Simulation summary

Task: estimate the r2SCAN+rVV10 result for Ba2Pt2In (space group C2/c, No. 15).
Answer: heat of formation -0.84 eV per atom